Simulation summary

With r2SCAN+rVV10, we obtain for the reaction AlCl3 → AlCl* + Cl* + Cl* (in which further bonds part too) on Mo (110), bare (lateral cell area: 1.12 nm²) (remark: the saddle may be that of another motion) an Al–Cl separation at the saddle point for the bond that breaks of 2.21 Å and a lower bound on the imaginary frequency of the transition state of 59 cm-1.